Simulation summary

When a Cu self-adatom on Cu(111) with 25 at.% Sn in the outermost layer is calculated with transition-state theory on RPBE with r2SCAN+rVV10's prefactor (remark: not checked against measurements; the added element's arrangement is assumed), the k_hop per path along the easiest direction (T = 25 °C) is 5.6e+06 s⁻¹, the k_hop per path along the easiest direction (T = 100 °C) is 7.8e+07 s⁻¹, the k_hop per path along the easiest direction (T = 250 °C) is 1.6e+09 s⁻¹ and the k_hop per path along the easiest direction (T = 400 °C) is 8.4e+09 s⁻¹.

When a single Cu adatom on two layers of pseudomorphic Au on Ru(0001) is calculated with transition-state theory on r2SCAN+rVV10 (remark: not checked against measurements; the added element's arrangement is assumed; only a scale, as the barrier is under 3 kT), the k_hop per path along the easiest direction (T = 100 °C) is 1.7e+11 s⁻¹, the k_hop per path along the easiest direction (T = 250 °C) is 3.7e+11 s⁻¹ and the k_hop per path along the easiest direction (T = 400 °C) is 5.8e+11 s⁻¹.